Simulation summary

optB86b-vdW gives a (10-10) slab of AgIr2Mg6 (P-3m1, trigonal) (7.9 Å film) a calculated band gap of 0.00 eV.
HSE06 predicts that Ni_Ta× in Ni5Ta (F-43m, cubic) (24-atom cell) has an average DOS within approximately ±0.4 eV of the Fermi level of 0.370 states/eV per atom and a DOS spin polarization near E_F of 0.22 %.
HSE06 predicts that the (100) surface of CoSe2 (C2/m) (8.8 Å film) has an E_vac − E_F of 5.37 eV.
HSE06 predicts that V_Sr× in SrB2MnO6 (R-3, rhombohedral) (40-atom cell) has a calculated widest band gap in the vicinity of the Fermi level of 2.683 eV, a calculated ε(lowest unoccupied) − ε(highest occupied) of 0.219 eV, a net spin magnetization integrated over the cell of 10 Bohr magnetons and a maximum spin magnetic moment on a single atom of 3.065 Bohr magnetons.